DFT results

rev-vdW-DF2 predicts that CaCdGe (P-62m) has a formation energy of -0.55 eV per atom. r²SCAN+U gives K3Mn2O8 (R-3m) a formation energy of -1.55 eV per atom. HSE06 predicts that LaMoO4 (P21/c) (no spin) has a formation energy of -2.65 eV per atom. r²SCAN+rVV10 predicts that Tl4As2S5 (Cm) has a formation energy of -0.33 eV per atom.